First-principles data

DFT (r2SCAN) run on monoclinic Bi2Sr2O2S3 (space group C2/m) finished: bulk modulus = 49 GPa
r2SCAN+rVV10 shifted to the HSE06 gap run on Ca2CdCl6 (space group C2/m) finished: static refractive index n(0) = 1.73, electronic dielectric constant = 2.98, refractive index n (λ = 589 nm) = 1.75, double refraction at long wavelengths = 0.045, birefringence (λ = 589 nm) = 0.048, Vd = 42
DFT (r2SCAN) run on cubic PtPdLaCa (space group F-43m) finished: per-atom electron population of the occupied La(5d) states = 2.3, DOS-weighted average of E − EF over occupied La 5d states = -2.71 eV, per-atom electron population of the occupied La(4f) states = 0.2, DOS-weighted average of E − EF over occupied La 4f states = -2.57 eV, per-atom electron population of the occupied Pd(4d) states = 9.4, DOS-weighted average of E − EF over occupied Pd 4d states = -3.03 eV
r2SCAN+U run on triclinic MnMgSiO5 (space group P-1) finished: mean Bader basin volume V_Bader of Mg = 5.1 Å^3, mean Bader basin volume V_Bader of Mn = 6.5 Å^3, mean Bader basin volume V_Bader of Si = 2.8 Å^3, mean Bader basin volume V_Bader of O = 12.9 Å^3
DFT (r2SCAN) run on tetragonal Ni7GeSi2 (space group I4/mmm) finished: worst-axis ρ0λ = 13.3 ×10⁻¹⁶ Ω m²
DFT (r2SCAN) run on orthorhombic GaPdSr (space group Pbcm) finished: L* (CIELAB colour) = 83, CIELAB red-green coordinate a* = -2, b* = 5, colour coordinate C* (CIELAB) = 5
DFT (r2SCAN) run on Ca5Sn3 (space group P63/mcm) finished: Fermi-level DOS projected onto Ca 3d orbitals (per eV per Ca atom) = 0.50, Fermi-level DOS projected onto Sn 5s orbitals (per eV per Sn atom) = 0.011, Fermi-level DOS projected onto Sn 5p orbitals (per eV per Sn atom) = 1.08
DFT (r2SCAN) run on monoclinic PtPd6Nb2 (space group C2/m) finished: N(EF) = 0.54 per eV per atom